{"formula": "amorphous InGaZnO4 with a low mass density of 5.53 g cm⁻³", "case": "H atom (neighbours Ga at 1.68 Å (which has 3 O), In at 1.92 Å (4 O); nearest O at 2.67 and 2.71 Å) at an O vacancy holding one H (charge 0; as H on metal; the missing O was bonded to 3 In and 1 Ga; nearest metals In at 1.9 Å, Zn at 2.1 Å, In at 2.3 Å, Ga at 3.0 Å and Ga at 3.5 Å)", "xc": "LAK on r2SCAN geometries", "remark": "not checked against measurements; a learned potential made the glass; this form is never the stable one in HSE06", "Fermi contact term of the ¹H hyperfine interaction [MHz]": 6.6, "smallest-magnitude principal value of the ¹H hyperfine tensor [MHz]": 5.4, "A_mid(¹H) (hyperfine principal value of intermediate magnitude) [MHz]": 5.7, "A_max(¹H) (hyperfine principal value of largest magnitude) [MHz]": 8.7}